* TiCo6Ge6 in P6/mmm: r2SCAN meta-GGA Ge 4p orbital occupancy per atom 2.9, normalized first moment of the occupied Ge 4p projected density of states about E_F -4.40 eV